First-principles data

| Formula | Space group | Theory | Result |
|---|---|---|---|
| NaSr3Br7 | Cmcm | HSE06 | calculated band gap 4.98 eV |
| gruzdevite (Cu6Hg3Sb4S12) | - | r2SCAN | stiffness matrix element C11 97.9 GPa; stiffness matrix element C12 43.6 GPa; stiffness matrix element C13 36.1 GPa; stiffness matrix element C33 99.8 GPa; stiffness matrix element C44 20.9 GPa; stiffness matrix element C14 -6.0 GPa |
| Ni3Mn3Te2O16 | Cm | r2SCAN+U | ΔH_f -1.32 eV per atom |
| Ag6Mn3Cl14 | P3 | r2SCAN+U | calculated band gap 0.00 eV |
| ZnTa4Te4Se4 | F-43m | r2SCAN+rVV10 | EFG V_zz (Zn) 0.00 ×10²¹ V/m²; EFG V_zz (Ta) 1.56 ×10²¹ V/m²; η of the EFG at Ta 0.00; size of the Ta NMR quadrupolar coupling C_Q 119 MHz; highest NQR transition frequency for Ta 25.6 MHz; EFG V_zz (Te) 5.06 ×10²¹ V/m² |
| NiPtCuGa | F-43m | r2SCAN | perceptual lightness L* 79; CIE 1976 a* coordinate -4; CIELAB b* (+ yellow, − blue) 2; CIE 1976 a,b chroma 5 |
| LaTaRu | P4/nmm | r2SCAN | perceptual lightness L* 78; CIE 1976 a* coordinate -1; CIELAB b* (+ yellow, − blue) 3; CIE 1976 a,b chroma 3 |
| BaZnSn | P6_3/mmc | r2SCAN | Zn–Sn nearest-neighbor distance 2.70 Å; Ba–Sn nearest-neighbor distance 3.68 Å; Ba–Zn nearest-neighbor distance 3.68 Å |
| K2PbUO6 | Fm-3m | r2SCAN | ΔH_f -2.30 eV per atom |
| Na3VSi4O11·H2O | P-1 | r2SCAN+U | density-of-states mass of conduction electrons 13 m_e; conduction-band effective DOS at 300 K 1.2e+21 cm^-3; energy of the next same-spin conduction band above the lowest conduction band 0.12 eV; energy offset to the CBM of the other spin channel 1.23 eV; m*_DOS,h 15 m_e; effective density of states for holes at T = 300 K 1.4e+21 cm^-3 |
| Cs3SbS4·H2O | P2_1/c | r2SCAN+rVV10 | n(O 2p) per atom summed over filled states 5.1; O 2p-band center vs. VBM (occupied states) -4.60 eV; n(H 1s) per atom summed over filled states 0.4; H 1s-band center vs. VBM (occupied states) -7.53 eV; n(S 3p) per atom summed over filled states 4.9; S 3p-band center vs. VBM (occupied states) -1.01 eV |
| LaRhSn | Pnma | r2SCAN | ρλ product along the least favorable axis 43.3 ×10⁻¹⁶ Ω m² |